Calculated properties

formula; case; functional; remark; gain in potential energy (at 25.9 fs) [eV]; gain in potential energy (at 30.1 fs) [eV]; gain in potential energy (at 51.8 fs) [eV]; gain in potential energy (at 70.3 fs) [eV]; gain in potential energy (at 88.8 fs) [eV]; gain in potential energy (at 113 fs) [eV]
m-HfO₂(1̄11) fluorinated to 18.3 F atoms/nm²; one impact of a neutral 50 eV Ar atom, off-normal angle 75°, line of incidence missing F at 0.6 Å above the top by 1.62 Å and F at 1.8 Å above the top by 1.93 Å, substrate at 0 K, z measured downward from the highest host atom, z < 0 above; r²SCAN molecular dynamics; one trajectory, not a mean; 0.35; 0.58; 2.70; 8.03; 6.26; 7.09